Simulation summary

ScPb2NbO6 [Pmm2], +0.8% uniaxial strain along [010] / r2SCAN / average transverse strain -0.287 %
Al5P2As2Sb [I-4m2] / PBEsol / lowest optical-branch frequency at the BZ center (negative for an imaginary mode) 58.51 cm^-1
B3 Ga2 P5 [Imm2, #44], +1.2% uniaxial deformation along [001] / r2SCAN / hole effective mass m_h* harmonically averaged over directions 0.274 mₑ
MgZnO2 (magnesium zinc oxide) [P3m1, #156], +3% (0001) biaxial strain / HSE06 / calculated bandgap energy 3.4 eV; vs experiment: Mg0.5Zn0.5O (alloy): band gap = 4.5 eV (film)
MnFeAl2Sn2 [P-4m2], -1.2% biaxial strain in the (001) plane / PBEsol / N(E) within ~0.2 eV of E_F 0.693 states/eV per atom / DOS spin polarization near E_F -48.88 % / maximum atom-resolved spin moment 1.977 μ_B / energy relative to the unstrained structure 3.384 meV/atom / mean biaxial stress (tension positive) -2.852 GPa
Br1 In2 P1 [R3m, #160] / PBE+D3(BJ) / bulk modulus B_0 22 GPa
Se2 Ta1 Te2 W1 [P3m1, #156], under biaxial strain of +1.5% in the (0001) plane, other dimensions fixed / PBEsol (remark: doubtful) / N(E) within ~0.4 eV of E_F 0.440 states/eV per atom
FeCoB (iron cobalt boride) [Cm, #8], -0.8% uniaxial deformation along [010] / PBEsol / N(E) within ~0.4 eV of E_F 0.883 states/eV per atom / DOS spin polarization near E_F -28.84 % / maximum atom-resolved spin moment 1.925 μ_B / energy relative to the unstrained structure 0.514 meV/atom / σ (uniaxial, tension positive) -2.419 GPa
C1 Ge7 [Cm, #8] / MACE-MPA-0 (machine-learned potential) / isotropic shear modulus μ (Hill approximation) 32.96 GPa / E_VRH 85.61 GPa / Poisson's ratio from the Hill-averaged bulk and shear moduli 0.299 / hardness (Vickers, empirical estimate) 4.977 GPa / aggregate compressional wave velocity V_P 4.639 km s⁻¹ / speed of sound (shear waves, polycrystal) 2.485 km s⁻¹
ZrTiO4 (zirconium titanium oxide) [Cm, #8], +2.4% (010) biaxial strain / PET-MAD-S 1.6 (machine-learned potential) / average volume per atom 14 Å³/atom
TiBr2 [Fm-3m] / LDA (remark: doubtful: it includes the strain energy of another functional's geometry) / enthalpy of formation -1.1 eV atom⁻¹; vs experiment: TiBr2 (P-3m1): formation enthalpy = -402 kJ/mol (298 K)
PtPbSi (platinum lead silicide) [F-43m, #216] / SevenNet-l3i5 (machine-learned potential) / average volume per atom 22 Å³/atom